DFT results

Ag2ZnSiTe4 (I-4), temperature: 300, carriers: electrons, doping: 19 by phonons at Γ and the response to a field (r2SCAN+rVV10) -> static permittivity, as AMSET was given it 11.1, polar phonon's effective energy 21 meV